Calculated properties

compound, space group, case, functional, result
Pt₄Co₂Ge₃, Amm2, -1% isotropic strain within the (001) plane, DFT (PBE), lattice constant a 3.639 Å; lattice constant b 10.80 Å; lattice constant c 6.651 Å; density 14.18 g/cm³; mean distance to the nearest neighbour 2.433 Å; shortest distance from Ge to its first shell of neighbours 2.367 Å
ZrAs₂, Pnma, [100]–[010] shear strain: +4.5%, PET-MAD-S 1.6 (machine-learned potential), energy relative to the unstrained cell 10.54 meV/atom; shear stress 3.891 GPa